According to r²SCAN, tetragonal zirconium oxysulfide ((001)-plane biaxial strain: -0.75%) has a mean electron mass of 0.43 m_e.
At the r²SCAN level, AgCr2K3O8 (space group #164) (remark: doubtful: it includes the strain energy of another functional's geometry) shows an energy of formation of -1.88 eV/atom.
According to PBEsol, CoFeMn2 (space group #25) (remark: doubtful) has an energy of formation of -0.05 eV/atom.
According to LDA, ordered ZrSe0.5Te1.5 (space group #156) (+1.2% axial strain in the [1-100] direction) has a density of states within about 0.4 eV of the Fermi level of 0.430 states/eV per atom.
According to r²SCAN, GePb (space group #186) ((11-20)-plane biaxial strain: +0.75%) has a strain normal to the (11-20) plane of -0.478 %.
At the r²SCAN level, C3Si5 (space group P3m1) shows a volume of 12.2 Å³/atom.
In experiments on unstrained SiC (alpha, wurtzite, P63mc), the electron mass is 0.6 m_e (300 K). At the GFN1-xTB (tight binding) level, 19H-silicon carbide (under biaxial strain of +1% in the (10-10) plane, other dimensions fixed) (remark: doubtful) shows a mean electron mass of 0.62 m_e.
At the PBE level, an ultrathin sheet of O2PbSn shows an ionization energy of 4.63 eV.
At the EAM (force field) level, Co2Fe5 (space group #69) ((001)-plane biaxial strain: +2.4%) shows an energy relative to the unstrained cell of 13.13 meV/atom and a mean in-plane stress, positive in tension of 7.201 GPa.
According to revTPSS, LiAgSe (space group P4/nmm) (-2% biaxial strain in the (001) plane) has a volume of 17.1 Å³/atom.
At the PBEsol level, Li3Zn (space group #225) (remark: doubtful) shows a bulk modulus of 28 GPa.
According to LDA, MoS8TaW2 (space group #25) (-2% axial strain in the [100] direction) has a volume of 16.8 Å³/atom.
In the lab, ZrS2 (P-3m1) shows a band gap of 1.82 eV. According to HSE06, zirconium disulfide (space group #164) has a theoretical band gap of 1.42 eV.
At the LDA level, perovskite magnesium metagermanate ((001)-plane biaxial strain: +0.5%) shows a mean electron mass of 0.37 m_e.
At the PBE level, BInLi3 (space group #221) shows a bulk modulus of 28 GPa.
At the PET-OMat-S+D3(BJ) (machine-learned potential) level, an ultrathin sheet of InSbSe3 (remark: without LO-TO splitting) shows a top optical phonon of 208 cm-1.
According to PBE, MgCd2ZnTe4 (space group P3m1) has a hole mass (harmonic mean over directions) of 0.248 m_e.
According to r²SCAN, InAlP2 (space group R3m) (-1% biaxial strain in the (0001) plane) has a mean electron mass of 0.37 m_e.
According to PBEsol, ordered Ga0.5Al0.5As0.5P1.5 (space group #156) has a bulk modulus of 68 GPa.
According to Tersoff (force field), Ge5Si9 (space group #160) (under uniaxial strain of +1.5% in the [0001] direction, other dimensions fixed) has an energy relative to the unstrained cell of 2.596 meV/atom and a uniaxial stress, positive in tension of 2.626 GPa.
According to PET-OMAD-S (machine-learned potential), Al2AuInP4 (space group #25) has a lowest optical phonon at the zone centre (negative if imaginary) of 47.14 cm⁻¹.
Experiment gives Co2Zr (Fd-3m) a density of 8.46 g/cm³ and a = 6.95 Å (C15). According to PBEsol, Co2Zr (space group #227) has a density of 8.839 g/cm³, a mean distance to the nearest neighbour of 2.542 Å, a lattice constant a of 6.799 Å and a mean distance from the Co site to its 6 nearest neighbours of 2.404 Å.
At the PBE level, CNNb2 (space group #12) shows a density of states within about 0.2 eV of the Fermi level of 0.366 states/eV per atom.
According to HSE03, Ge2O6Ti (space group #5) has a theoretical band gap of 5.70 eV.